DFT results

formula, symmetry, theory, remark, result
PtY₂Si₃, Fmmm, r2SCAN meta-GGA, -, Y 4d orbital occupancy per atom 2.1; mean energy of the filled yttrium 4d states measured from the Fermi level -2.74 eV; Pt 5d orbital occupancy per atom 9.0; mean energy of the filled platinum 5d states measured from the Fermi level -4.28 eV; Si 3p orbital occupancy per atom 3.0; mean energy of the filled silicon 3p states measured from the Fermi level -3.82 eV
BiAgNaCl₆, C2/c, r²SCAN+rVV10, -, net spin moment 0.00 μ_B/atom
USr₆O₈, Fm-3m, r²SCAN+U, -, electron effective mass m_n* (density of states) 0.73 m_e; electron effective density of states (Nc) at room temperature 1.6e+19 per cm³; gap to the next-higher conduction band in the same spin channel 0.00 eV; energy distance to the bottom of the conduction band of opposite spin 0.07 eV; hole effective mass m_h* 15 m_e; effective hole mass for density of states calculations 4.8 m_e
Tl2Pb3Br8, C2/m, r²SCAN shifted to the HSE06 gap + spin-orbit coupling, -, direct absorption onset at α = 1 μm⁻¹ 3.01 eV; theoretical energy difference ΔE (absorption onset minus band gap) 0.05 eV; direct absorption onset at α = 10 μm⁻¹ 3.51 eV; direct optical absorption coefficient α at λ = 589 nm 0.00 per μm; ideal PCE at 0.5 μm absorber thickness (direct transitions only) 4.4 %
Al₂Sr₃Si₄, C2/m, r2SCAN meta-GGA, "metallic, and in good metals electrons carry most of the heat", B/G 1.38; compressional wave velocity 5.70 km s⁻¹; v_t 3.46 km s⁻¹; Debye-averaged speed of sound 3.82 km s⁻¹; Debye temperature (Θ_D) 396 K; theoretical minimum κ_L 0.85 W m⁻¹ K⁻¹
Au₅AgSr₆, Cmmm, r2SCAN meta-GGA, -, formation energy per atom -0.68 eV/atom
PaHBr₂, P6₃/mmc, r²SCAN+rVV10, -, position of the reflectivity dip 560 nm; reflectance at the dip 7 %
C29H28O4, I-4, r²SCAN+rVV10, -, principal EFG component V_zz at the O site 17.3 ×10²¹ V/m²; asymmetry parameter η of the O EFG tensor 0.74; abs(C_Q) for O 10.7 MHz; position of the highest-frequency peak in the oxygen NQR spectrum 2.96 MHz
CrGa₃Mg₂S₈, R-3m, r2SCAN meta-GGA, -, principal EFG component V_zz at the Mg site 0.026 ×10²¹ V/m²; asymmetry parameter η of the Mg EFG tensor 0.00; abs(C_Q) for Mg 0.127 MHz; position of the highest-frequency peak in the magnesium NQR spectrum 0.038 MHz; principal EFG component V_zz at the Ga site -0.93 ×10²¹ V/m²; asymmetry parameter η of the Ga EFG tensor 0.45
Zr5Ge2As2, Cmce, r2SCAN meta-GGA, -, N(E_F) 0.29 per eV per atom
Cu₂RhLa, Pmmn, r2SCAN meta-GGA, "metallic, and in good metals electrons carry most of the heat", B/G 3.39; compressional wave velocity 3.91 km s⁻¹; v_t 1.80 km s⁻¹; Debye-averaged speed of sound 2.03 km s⁻¹; Debye temperature (Θ_D) 231 K; theoretical minimum κ_L 0.61 W m⁻¹ K⁻¹
MoZr₂, C2/m, r2SCAN meta-GGA, -, reflectivity for light of wavelength 450 nm 54 %; reflectivity for light of wavelength 550 nm 54 %; reflectivity for light of wavelength 633 nm 52 %; reflectivity for light of wavelength 650 nm 53 %
Ir₃MnY₂Si₄, P-4m2, r2SCAN meta-GGA, -, formation energy per atom -1.01 eV/atom
Pd₅CuSe₈, F-43m, r2SCAN meta-GGA, -, bulk modulus 92 GPa
K2LiRhH6, P-3m1, r2SCAN meta-GGA, -, Rh–H nearest-neighbor distance 1.67 Å; Li–H nearest-neighbor distance 2.00 Å; K–H nearest-neighbor distance 2.82 Å
HoFeTeO6, P-31c, HSE06 hybrid DFT, 4f moments left out, largest sphere-integrated Fe moment magnitude 4.06 μB